Simulation summary

According to transition-state theory on rev-vdW-DF2//r2SCAN+rVV10, the reaction O-H* + Ru(dmbd)(CO)3 → O-Ru(CO)3(dmbd·H)* (Ru(dmbd)(CO)3 = tricarbonyl(2,3-dimethylbutadiene)ruthenium) at a full inhibitor layer of acetic acid (bound by AcOH + OH* → C2H3O2* + H2O; 0.7 per nm²) on amorphous SiO2 with a methylated surface, used as a model of SiOCH, having 2.8 Si-CH3 and 1.4 OH per square nanometer (surface cell area 1.45 nm², p = 10 Pa) (remark: not checked against measurements; an unconfirmed saddle; one patch of a glass that a learned potential made; the slab may have a lower form; with estimated vibrations) has a log10 of the rate constant of the reaction from the adsorbed state in s⁻¹ (250 °C) of -9.7.
At the DFT-r2SCAN level, an In atom (bonded to 5 O; 3.97 Å from the defect) at interstitial H (charge -1; as H on metal; nearest metals Ga at 1.6 Å, Ga at 2.4 Å, Ga at 2.7 Å, Ga at 2.8 Å and Zn at 3.4 Å) in amorphous oxide with a metal composition of In:Ga:Zn = 1:2:1 (remark: not checked against measurements; a learned potential made the glass; usually not the lowest form at this charge; without the cell's charged background, about 0.2 eV higher per unit of positive charge; with the core hole its sign may differ) shows an initial-state In 1s binding-energy shift (relative to its element's mean in the defect-free film) of 0.29 eV and an initial-state In 1s binding-energy shift (relative to the same atom without the defect) of -0.12 eV.
At the DFT-HSE06 level, bismuth replacing arsenic in zinc-blende GaAs (Δμ_i = 0 for all elements, relative to the elemental phases) (remark: not checked against measurements) shows a formation energy with Fermi level in mid gap of 1.34 eV, a most stable charge with Fermi level in mid gap of 0.00 e and a formation energy with Fermi level at valence band top (charge 0) of 1.34 eV.
At the r2SCAN+rVV10 level, bare Al(100) following fluorine adsorption, 9.4 × 10¹⁴ cm⁻² F added (simulation cell with a 1.27 nm² cross-section parallel to the surface) (remark: a rebuilt layer, which a real surface needn't reach) shows a mean Bader charge before the modification (surface Al bonded to 1 F of the added atoms) of 0.00 e, a mean Bader charge after the modification (surface Al bonded to 1 F of the added atoms) of 0.50 e, a mean length of the intact back bonds to Al before the modification (surface Al bonded to 1 F of the added atoms) of 2.842 Å and a mean length of the intact back bonds to Al after the modification (surface Al bonded to 1 F of the added atoms) of 2.837 Å.